According to DFT-r2SCAN, CaZn2N2 (space group P2/m, no. 10) has a mean Ca-site bond distance (CN = 16) of 2.953 angstrom.